Compound  Space group  Theory  Result
Na2MgSn  P6_3/mmc  r²SCAN  theoretical energy band gap 0.16 eV
YGa4Al  Pmma  r²SCAN  real part of the relative permittivity at 633 nm -26; ε″(633 nm) 39
TlAsCl4  P2_1/c  r2SCAN+rVV10  formation energy relative to the convex hull 33 meV per atom; atomisation energy per atom 2.76 eV atom⁻¹; mass density 4.07 g/cm3; formation energy E_f calculated with spin–orbit coupling (SOC) -0.951 eV atom⁻¹
Sc9Ni5Ge8  Immm  r²SCAN  occupation n_4p per Ge atom 3.3; occupied Ge 4p band center relative to the Fermi level -3.08 eV
C13H14O7  C2/c  r2SCAN+rVV10 shifted to the HSE06 gap  threshold energy for direct absorption of 1 per micrometer 3.45 eV; theoretical offset of the absorption onset above the band gap 0.05 eV; threshold energy for direct absorption of 10 per micrometer 3.48 eV; absorption coefficient at 589 nm from direct transitions 0.00 per μm; ideal solar cell efficiency for a 0.5 μm thick absorber with direct absorption only 1.5 %
CaIrIn2Al2  Pmma  r²SCAN  ⟨V_Bader⟩(Ca) 14.7 Å3; ⟨V_Bader⟩(Ir) 34.1 Å3; ⟨V_Bader⟩(In) 26.4 Å3; ⟨V_Bader⟩(Al) 11.1 Å3
Tl3Bi2MnSe6  C2/m  r2SCAN+rVV10  N_6s(E_F) of Tl in states/(eV·Tl atom) 0.14; N_6p(E_F) of Tl in states/(eV·Tl atom) 0.055; N_6s(E_F) of Bi in states/(eV·Bi atom) 0.029; N_6p(E_F) of Bi in states/(eV·Bi atom) 0.053; N_3d(E_F) of Mn in states/(eV·Mn atom) 0.52; N_4p(E_F) of Se in states/(eV·Se atom) 0.40
CaTcCl6  C2/m  r2SCAN+rVV10  NN Tc–Cl separation 2.36 Å; NN Ca–Cl separation 2.75 Å
Nb2Pt3S8  Pbam  r²SCAN  ratio of bulk to shear moduli (K/G) 1.33; speed of sound (longitudinal) 3.27 km s⁻¹; shear-wave speed c_s 2.00 km s⁻¹; Debye-averaged speed of sound 2.21 km s⁻¹; Debye temperature θ_D 240 K; κ_min 0.54 W/m·K
RbSnSbI6  P312  r2SCAN+rVV10  atomic volume 46.5 Å3/atom
KNiPO4  Pna21  r2SCAN+U  main component V_zz of the EFG tensor at K 2.76 ×10²¹ V/m²; asymmetry parameter of the electric field gradient at K 0.46; magnitude of the K quadrupole coupling constant 4.02 MHz; maximum potassium nuclear quadrupole resonance (NQR) frequency 2.08 MHz; main component V_zz of the EFG tensor at Ni 5.83 ×10²¹ V/m²; asymmetry parameter of the electric field gradient at Ni 0.38
SrYb(CN2)Cl2  Cm  r²SCAN  theoretical direct band gap 1.00 eV; theoretical electronic band gap E_g with SOC included 0.48 eV